With r²SCAN+rVV10, we obtain for Cs3LiNp3S8 (R-3m) a heat of formation of -1.7 eV/atom.